## Ru3Ir (space group P-6m2), (11-20) surface, 4.0 Å film
DFT (r2SCAN) results
remark: doubtful
density of electronic states g(E) within roughly 0.2 eV on either side of the Fermi level: 1.503 states/eV per atom

## tetragonal V3Cr2 (space group I4/mmm, #139), iron dopant on a chromium site, 1 out of 10
DFT (r2SCAN) results
substitutional energy: -0.59 eV

## orthorhombic WMo5Ir4Pt2 (space group Pmm2, #25), neutral molybdenum-site vacancy (site 1 of 5), 48-atom host supercell, chemical potentials taken from the elemental phases
DFT (r2SCAN) results
energy of formation: 2.57 eV

## monoclinic HgPtCl6 (space group C2/m, #12)
r2SCAN+D3(BJ) results
volume: 24.6 Å^3/atom